DFT results

PBEsol on HSE06 geometries run on GeO₂ on (001)-oriented Ge, interstitial H (charge +1; 1.0 Å into the amorphous GeO2 from the interface; nearest its centre are H at 0.0 Å, O at 1.0 Å and O at 1.5 Å) in a stack (remark: atoms' shifts narrowly missed their lab check; one small model of the interface) finished: initial-state shift in the 1s binding energy of one oxygen atom caused by the defect centered 2.9 Å away = 0.41 eV, initial-state shift in the 2p binding energy of one germanium atom caused by the defect centered 3.0 Å away = 0.53 eV, initial-state shift in the 1s binding energy of one oxygen atom caused by the defect centered 3.0 Å away = 0.66 eV, initial-state shift in the 1s binding energy of one oxygen atom caused by the defect centered 3.4 Å away = 0.46 eV, initial-state shift in the 1s binding energy of one oxygen atom caused by the defect centered 3.5 Å away = 0.37 eV, initial-state shift in the 2p binding energy of one germanium atom caused by the defect centered 3.5 Å away = 0.29 eV
PBEsol on r2SCAN geometries run on monoclinic-phase HfO₂(010) between two W(110) electrodes, N on O's site (1.5 Å outside the electrode's outer plane; nearest its centre are N at 0.0 Å, W at 2.1 Å and Hf at 2.1 Å) in a stack (remark: atoms' shifts narrowly missed their lab check; one small model of the interface; atoms move off their sites) finished: initial-state shift in the 1s binding energy of one oxygen atom caused by the defect centered 3.9 Å away = 0.00 eV, defect-induced initial-state O 1s binding-energy shift for one atom 4.0 Å from the defect center (lower-valued of 2 site types at that distance) = -0.14 eV, defect-induced O 1s XPS binding energy shift in the initial-state approximation for the one atom of the higher-valued of 2 types located 4.0 Å from the center of the defect = -0.08 eV
PBEsol on HSE06 geometries run on amorphous Al₂O₃/amorphous InGa₃Zn₂O₈ heterostructure, Ga vacancy with added H (charge 0; 1.5 Å into the amorphous InGa3Zn2O8 from the interface; nearest its centre are O at 1.0 Å, Zn at 1.2 Å and H at 1.7 Å) in a stack (remark: atoms' shifts narrowly missed their lab check; one small model of the interface; includes a wider rearrangement of the stack; atoms move off their sites) finished: initial-state shift in the 1s binding energy of one oxygen atom caused by the defect centered 1.0 Å away = 0.41 eV, initial-state shift in the 2p binding energy of one zinc atom caused by the defect centered 1.2 Å away = -0.46 eV, initial-state shift in the 1s binding energy of one oxygen atom caused by the defect centered 2.3 Å away = -0.45 eV, initial-state shift in the 2p binding energy of one gallium atom caused by the defect centered 2.6 Å away = 0.15 eV, initial-state shift in the 1s binding energy of one oxygen atom caused by the defect centered 2.6 Å away = 2.26 eV, initial-state shift in the 1s binding energy of one oxygen atom caused by the defect centered 2.9 Å away = -0.12 eV
PBEsol on r2SCAN geometries run on O-enriched TiN(001)/monoclinic ZrO₂(010)/TiN(001) heterostructure (O excess of 5.5 nm⁻²), interstitial O (2.5 Å into the monoclinic ZrO2(010) from the electrode's outer plane; nearest its centre are O at 0.0 Å, Ti at 1.7 Å and Zr at 2.3 Å) in a stack (remark: atoms' shifts narrowly missed their lab check; one small model of the interface; includes a wider rearrangement of the stack; atoms move off their sites) finished: defect-induced O 1s BE shift without final-state effects (one atom 2.5 Å from the defect center, maximum signed value of the 3 site types there) = 0.02 eV, initial-state shift in the 1s binding energy of one nitrogen atom caused by the defect centered 2.8 Å away = -0.33 eV, initial-state shift in the 1s binding energy of one oxygen atom caused by the defect centered 2.8 Å away = -0.03 eV, change in O 1s binding energy on introducing the defect (initial-state model, single-atom value, 3rd highest among 3 kinds of site 3.0 Å from the defect centre) = -0.18 eV, initial-state O 1s BE shift due to the defect for the atom with the 2nd highest of 3 distinct values 3.0 Å from its center = -0.08 eV, defect-induced O 1s BE shift without final-state effects (one atom 3.0 Å from the defect center, maximum signed value of the 3 site types there) = 0.26 eV
PBEsol on HSE06 geometries run on SiO₂ layer on the 4H-SiC(112̄0) surface, O vacancy with added H (charge -1; 0.8 Å into the amorphous SiO2 from the interface; nearest its centre are O at 1.2 Å, Si at 1.3 Å and H at 1.3 Å) in a stack (remark: atoms' shifts narrowly missed their lab check; one small model of the interface; its carriers may lie in a trap of the stack's own; the passivant doesn't stay bonded at the defect) finished: initial-state shift in the 1s binding energy of one oxygen atom caused by the defect centered 1.2 Å away = -1.69 eV, initial-state shift in the 2p binding energy of one silicon atom caused by the defect centered 1.3 Å away = -0.73 eV, initial-state shift in the 2p binding energy of one silicon atom caused by the defect centered 2.2 Å away = -0.62 eV, initial-state shift in the 1s binding energy of one carbon atom caused by the defect centered 2.5 Å away = -3.21 eV, initial-state shift in the 1s binding energy of one oxygen atom caused by the defect centered 2.6 Å away = -0.77 eV, initial-state shift in the 1s binding energy of one oxygen atom caused by the defect centered 2.8 Å away = -0.34 eV